With r²SCAN with HSE06 band edges, we obtain for Na on top of AlGaN2 (0001) (remark: this method failed its lab check) an n-type Schottky barrier of 1.19 eV and a p-type Schottky barrier of 2.99 eV. Calculations on RhO2 on top of BP (001) with r²SCAN with HSE06 band edges (remark: this method failed its lab check) yield an n-type Schottky barrier of 0.85 eV and a p-type Schottky barrier of 1.09 eV. With r²SCAN+rVV10 with HSE06 band edges, we obtain for Cu (111) bonded to Al2O3 (0001) (corundum structure) an n-type Schottky barrier of 5.11 eV. Measurements on Cu on Al2O3 (amorphous) find a Schottky barrier for electrons of 3.6 eV (ALD film on (100) Si, not crystallized, internal photoemission). With r²SCAN, we obtain for substitutional As at the Ag(111)/Si(111) interface, on the Si site (1.95×10¹⁴ per cm²) (remark: an idealized interface; this method failed its lab check) an electron Schottky barrier height of 0.52 eV and a barrier height for hole injection from the contact of 0.26 eV. Calculations on P4/nmm HfSiS(001) on F-43m ZnS(100) with r²SCAN+rVV10 with HSE06 band edges (remark: this method failed a lab check: a barrier's change between two metals on one substrate) yield an n-type Schottky barrier of 2.57 eV and a p-type Schottky barrier of 0.83 eV. With r²SCAN with HSE06 band edges, we obtain for TiCo2Ga on top of ZnO (0001) (remark: this method failed its lab check) an n-type Schottky barrier of -0.20 eV and a p-type Schottky barrier of 2.70 eV. With r²SCAN with HSE06 band edges, we obtain for YGa6 on top of InGaP2 (001) (remark: this method failed its lab check) an n-type Schottky barrier of 0.53 eV and a p-type Schottky barrier of 1.20 eV. Calculations on I4/mcm Hf2Si(211) on F-43m GaN(110) with r²SCAN+rVV10 with HSE06 band edges (remark: this method failed a lab check: a barrier's change between two metals on one substrate) yield an n-type Schottky barrier of 0.60 eV and a p-type Schottky barrier of 2.41 eV. Calculations on Pm-3m LuPd(111) on Fm-3m K2SiF6(111) with r²SCAN+rVV10 with HSE06 band edges (remark: this method failed a lab check: a barrier's change between two metals on one substrate) yield an n-type Schottky barrier of 3.08 eV and a p-type Schottky barrier of 7.13 eV. Calculations on TaB on top of β-Ga2O3 (010) with r²SCAN with HSE06 band edges (remark: this method failed its lab check) yield an n-type Schottky barrier of 0.04 eV and a p-type Schottky barrier of 4.14 eV. With r²SCAN with HSE06 band edges, we obtain for Ni2In on top of CdSe (10-10) (remark: this method failed its lab check) an n-type Schottky barrier of -0.03 eV and a p-type Schottky barrier of 1.45 eV. Calculations on VZn3 on top of α-Ga2O3 (11-20) with r²SCAN with HSE06 band edges (remark: this method failed its lab check) yield an n-type Schottky barrier of 0.74 eV and a p-type Schottky barrier of 3.89 eV. With HSE06, we obtain for N in place of Ge at the interface of Al(001) on Ge(001) (1.55×10¹⁴ per cm²) (remark: another sort of site lies lower; an idealized interface; the same calculation in r2SCAN failed its lab check) an electron Schottky barrier height of 0.44 eV and a barrier height for hole injection from the contact of 0.31 eV. With r²SCAN, we obtain for In_Ga at the Pd(001)/GaN(0001) interface (1.42×10¹⁴ per cm²) (remark: the cell has a built-in field; an idealized interface; this method failed its lab check on Si and Ge) an electron Schottky barrier height of 1.46 eV and a barrier height for hole injection from the contact of 0.89 eV. Calculations on cubic NiAl (110)/cuprite Cu2O (110) with r²SCAN+rVV10 with HSE06 band edges (remark: this method failed a lab check: a barrier's change between two metals on one substrate) yield an n-type Schottky barrier of 0.82 eV and a p-type Schottky barrier of 1.13 eV. Calculations on CrB-type TaB (001)/orthorhombic Ag2GeO3 (011) with r²SCAN+rVV10 with HSE06 band edges (remark: this method failed a lab check: a barrier's change between two metals on one substrate) yield an n-type Schottky barrier of -0.25 eV and a p-type Schottky barrier of 1.49 eV. With r²SCAN+rVV10 with HSE06 band edges, we obtain for hexagonal Nb2GaC (10-10)/tetragonal SnO2 (110) (remark: this method failed a lab check: a barrier's change between two metals on one substrate) an n-type Schottky barrier of -0.34 eV and a p-type Schottky barrier of 3.20 eV. Calculations on CuAl2 on top of CdS (0001) with r²SCAN with HSE06 band edges (remark: this method failed its lab check) yield an n-type Schottky barrier of -0.20 eV and a p-type Schottky barrier of 2.36 eV. Calculations on PdCoO2 on top of CdSe (000-1) with r²SCAN with HSE06 band edges (remark: this method failed a lab check: a barrier's change between two contacts on one III–V crystal; this method failed a lab check: a barrier's change between two nitrides or other such compounds on Si or Ge) yield an n-type Schottky barrier of 0.73 eV and a p-type Schottky barrier of 0.68 eV. With r²SCAN+rVV10 with HSE06 band edges, we obtain for I4/mmm Pt2Si(100) on P4/nmm NdSF(001) (remark: this method failed a lab check: a barrier's change between two metals on one substrate; 4f levels left out) an n-type Schottky barrier of -0.09 eV and a p-type Schottky barrier of 2.14 eV. Calculations on Fm-3m NbN(100) on Pm-3m Ca3SnO(100) with r²SCAN+rVV10 with HSE06 band edges (remark: this method failed a lab check: a barrier's change between two metals on one substrate) yield an n-type Schottky barrier of 0.64 eV and a p-type Schottky barrier of -0.40 eV. With r²SCAN with HSE06 band edges, we obtain for Hf on ZnO(10-10) (remark: this method failed its lab check) an n-type Schottky barrier of -0.11 eV and a p-type Schottky barrier of 2.61 eV. Calculations on SrGe on 4H-SiC(000-1) with r²SCAN with HSE06 band edges (remark: this method failed its lab check) yield an n-type Schottky barrier of 2.73 eV and a p-type Schottky barrier of 0.41 eV. Calculations on NaCl-type NdSb (100)/cubic SrTiO3 (100) with r²SCAN+rVV10 with HSE06 band edges (remark: this method failed a lab check: a barrier's change between two metals on one substrate; 4f levels left out) yield an n-type Schottky barrier of 0.22 eV and a p-type Schottky barrier of 3.12 eV. Calculations on PdIn on SiGe(110) with r²SCAN with HSE06 band edges (remark: this method failed its lab check) yield an n-type Schottky barrier of 0.68 eV and a p-type Schottky barrier of 0.35 eV. Calculations on Sn (100) bonded to C (111) (diamond structure) with r²SCAN+rVV10 with HSE06 band edges yield an n-type Schottky barrier of 3.87 eV. Calculations on ErAs on top of GaN (000-1) with r²SCAN with HSE06 band edges (remark: this method failed its lab check; 4f levels left out) yield an n-type Schottky barrier of 0.83 eV and a p-type Schottky barrier of 2.32 eV. Calculations on cubic Laves phase ScNi2 (110)/orthorhombic KAs (001) with r²SCAN+rVV10 with HSE06 band edges (remark: this method failed a lab check: a barrier's change between two metals on one substrate) yield an n-type Schottky barrier of 0.89 eV and a p-type Schottky barrier of 0.46 eV. Calculations on orthorhombic W2C (010)/cubic SrN2O6 (111) with r²SCAN+rVV10 with HSE06 band edges (remark: this method failed a lab check: a barrier's change between two metals on one substrate) yield an n-type Schottky barrier of 1.76 eV and a p-type Schottky barrier of 4.02 eV. With r²SCAN with HSE06 band edges, we obtain for Pt2Te3 on top of ZnO (000-1) (remark: this method failed its lab check) an n-type Schottky barrier of 1.57 eV and a p-type Schottky barrier of 0.93 eV. With r²SCAN+rVV10 with HSE06 band edges, we obtain for Fm-3m LaS(100) on Pn-3m Cu2O(110) (remark: this method failed a lab check: a barrier's change between two metals on one substrate) an n-type Schottky barrier of 0.36 eV and a p-type Schottky barrier of 1.60 eV. Calculations on Sr5Si3 on top of Si (110), with Al segregated at the interface with r²SCAN with HSE06 band edges (remark: this method failed its lab check) yield an n-type Schottky barrier of 0.75 eV and a p-type Schottky barrier of 0.37 eV.